low-cristobalite SiO2(101) (single-silanol coverage: 4.9 nm⁻²), band of the O-H stretch of weakly hydrogen-bonded OH bonded to Si (the higher in wavenumber of 2 such; 3 modes per cell) at the reacting site before the step O-H* + HfCl4 → O-HfCl3* + HCl, lateral cell size 1.6 nm² by rev-vdW-DF2 (remark: such values missed their lab check in r2SCAN+rVV10) → harmonic wavenumber (intensity-weighted mean) 3622 cm-1